B₃ReU [No. 194], substitutional Sc impurity at the U site (ScU), substituted fraction x = 1/12 by PBEsol → energy of substitution 0.2 eV
C₂GaSnZr₄(112̄0) [No. 187], 8.3 Å thick layer by HSE12s → density of states within about 0.2 eV of the Fermi energy 0.489 states/eV per atom
Al₆Ni(0001) [No. 148], 11.2 Å thick layer by HSE06 (remark: doubtful: it includes the strain energy of another functional's geometry) → specific surface energy 0.9 J/m^2
Nb4Au [C2/m], (100) surface, 6.7 Å film by PBEsol → density of states within about 0.2 eV of the Fermi energy 1.468 states/eV per atom
Pb₃SSeTe(010) [No. 11], 8.7 Å thick layer by r2SCAN+rVV10 → electron affinity 3.5 eV
BiN₂STi₄ [No. 187], substitutional Zr impurity at the Ti site (ZrTi) (site 1 of 2), substituted fraction x = 1/16 by HSE06 → energy of substitution 0.0 eV
S₃TeZn₄ [No. 121] by SevenNet-l3i5 (machine-learned potential) → E_form -0.7 eV per atom
Ti6MnP2 [P31m], Hf substituting for Ti (12-fold site), 1 in 18 by r2SCAN+rVV10+SOC (remark: doubtful: it includes the strain energy of another functional's geometry) → energy of substitution 0.3 eV
Cu₈Ge₂La₄P₅Sb [No. 42] by HSE06 → calculated band gap 0.0 eV
Bi₂K₃Na₃ [No. 156] by PET-OMat-S (machine-learned potential) (remark: without LO-TO splitting) → highest Γ-point phonon frequency 150 cm⁻¹
Cd₂Te₇Zn₅ [No. 160], neutral Cd vacancy (VCd) (site 1 of 2), supercell of 42 atoms by HSE06 (remark: doubtful: the run may have ended in a false, metastable or unconverged electronic or spin state) → calculated largest Eg near the Fermi energy 1.389 eV, calculated energy separation between the highest filled and lowest empty states 0.000 eV
GeSnV₆ [No. 200], substitutional Si impurity at the Ge site (Si(Ge)), substituted fraction x = 1/4 by r2SCAN+D3(BJ) → energy of substitution -0.5 eV